DFT results

WC gives CsCl-type TiOs a D(E) averaged from about 0.2 eV below to about 0.2 eV above E_F of 0.195 states/eV per atom and an average band velocity magnitude at E_F of 7.830 10⁵ m/s.

PBEsol gives tetragonal NbRu2Al intermetallic [P4/mmm] a θ_D from elastic constants of 495.3 K.

HSE06@PBE gives trigonal SrGaSnH (strontium gallium tin hydride) [P3m1] a calculated energy gap of 0.95 eV.

r2SCAN+SOC predicts that hcp lanthanum [P63/mmc] (external pressure of 2 GPa) has a D(E) averaged from about 0.2 eV below to about 0.2 eV above E_F of 1.659 states/eV per atom.